DFT results

| Compound | Symmetry | Functional | Distance to the next valence band [eV] |
|---|---|---|---|
| C5H8N2O5 | P-1 | r²SCAN+rVV10 | 0.17 |